{"formula": "RbSnBi", "sg": "#20", "xc": "r²SCANh", "net magnetic moment [μB/atom]": 0.00}